{"formula": "HfTiAuCu", "sg": "P4mm", "case": "(110) surface, 11.6 Å film", "xc": "GGA-PBEsol", "calculated band gap [eV]": 0.00}
{"formula": "rock salt thorium nitride", "sg": "Fm-3m", "case": "(001) surface, 7.7 Å thick film", "xc": "r²SCAN", "calculated band gap [eV]": 0.00}
{"formula": "Pt3Ru4", "sg": "I4/mmm", "case": "(110) surface, 9.5 Å thick film", "xc": "BEEF-vdW", "work function φ [eV]": 5.35}
{"formula": "MnNi9Pt2", "case": "thin (0001)-oriented layer, ~12 Å slab cut parallel to {111} of the cubic parent structure, with Fe occupying the outermost Ni sites", "xc": "HSE", "calculated band gap [eV]": 0.00}
{"formula": "LaAuZn2In", "sg": "I-4m2", "case": "Pb substituting for In, 1 in 5", "xc": "HSE", "electronic density of states near the Fermi level (within about 0.4 eV) [states/eV per atom]": 0.497}
{"formula": "B7P2As3Sb2", "sg": "R3m", "case": "C substituting for B (next to 1 As and 3 P), 1 in 28", "xc": "r²SCAN", "calculated occupied-unoccupied gap [eV]": 0.000}
{"formula": "WCr", "sg": "Pm-3m", "xc": "HSE", "electronic density of states near the Fermi level (within about 0.4 eV) [states/eV per atom]": 0.312}
{"formula": "AuPt2Zn6", "sg": "C2/m", "xc": "MACE-MPA-0 (machine-learned potential)", "enthalpy of formation [eV atom⁻¹]": -0.34}
{"formula": "AsBiCa2O6", "sg": "Cmc21", "xc": "GGA-PBEsol", "K_0 [GPa]": 72}
{"formula": "Al3Pt2", "sg": "P-3m1", "case": "point defect Bi_Pt, 1 out of 12", "xc": "r²SCAN", "lattice constant a [Å]": 4.269, "c-axis length [Å]": 5.249, "doped-site bond distance d_avg, averaged over the 11 nearest neighbours [Å]": 2.975, "lattice volume change on a per-atom basis [%]": 3.976}
{"formula": "Cd3Hg2S4Te", "sg": "Imm2", "xc": "HSE", "calculated largest gap near E_F [eV]": 0.699, "calculated occupied-unoccupied gap [eV]": 0.699}
{"formula": "CHfN3Zr3", "sg": "P4mm", "case": "point defect Pb_Zr (next to 6 N), 1 out of 12", "xc": "GGA-PBEsol", "substitution energy [eV]": 6.98}
{"formula": "rhombohedral germanium(II) telluride", "case": "point defect Fe_Ge, 3.7% Fe-doped", "xc": "r2SCANh", "remark": "doubtful: the k-points may have missed a band edge, or a crossing of bands", "calculated largest gap near E_F [eV]": 1.189, "calculated occupied-unoccupied gap [eV]": 1.189, "lab value": "undoped GeTe (R3m): optical gap = 0.8 eV (crystalline, approximate absorption edge, probably Burstein-shifted above the true gap)"}
{"formula": "BaCrO7P2", "sg": "P-1", "case": "point defect Ga_Cr, 1 out of 4", "xc": "r²SCAN", "maximum site-projected spin moment [μ_B]": 3.318}
{"formula": "M-yttrium orthotantalate", "sg": "C2/c", "case": "point defect Fe_Ta, 1 out of 4", "xc": "GGA-PBEsol", "calculated occupied-unoccupied gap [eV]": 0.784}
{"formula": "Au3In5Sb", "sg": "Imm2", "case": "(010) surface, 13.9 Å thick film", "xc": "r²SCAN", "work function φ [eV]": 4.26}
{"formula": "FrScSe2", "sg": "P63/mmc", "case": "point defect Bi_Se, 1 out of 16", "xc": "r²SCAN", "remark": "doubtful: the moment doesn't fit the electron count, so bands are partly filled on this k-mesh", "calculated largest gap near E_F [eV]": 0.611, "calculated occupied-unoccupied gap [eV]": 0.000}
{"formula": "CaGe2Pd4", "sg": "P42/mnm", "case": "(001) surface, 5.8 Å thick film", "xc": "r²SCAN", "electronic density of states near the Fermi level (within about 0.2 eV) [states/eV per atom]": 0.375}
{"formula": "B2 AuSc", "case": "point defect Hf_Sc, 1 out of 16", "xc": "r²SCAN", "electronic density of states near the Fermi level (within about 0.4 eV) [states/eV per atom]": 0.729}
{"formula": "Fe2MnNiPt2", "sg": "P4/mmm", "case": "(110) surface, 7.6 Å thick film", "xc": "r²SCAN", "remark": "not the ground state", "work function φ [eV]": 4.73}
{"formula": "TaAu4", "sg": "I4/mmm", "xc": "HSE", "calculated band gap [eV]": 0.00}
{"formula": "Ge2S3Se5Sn2", "sg": "Pm", "xc": "PET-MAD-S 1.6+D3(BJ) (machine-learned potential)", "K_0 [GPa]": 40}
{"formula": "BiHfZr", "sg": "Pnma", "case": "point defect Mg_Bi, 1 out of 8", "xc": "SevenNet-l3i5 (machine-learned potential)", "substitution energy [eV]": 1.26}
{"formula": "Al2N2Ti3V", "sg": "P3m1", "case": "(11-20) surface, 4.4 Å thick film", "xc": "r2SCAN+D3(BJ)", "electronic density of states near the Fermi level (within about 0.2 eV) [states/eV per atom]": 0.528}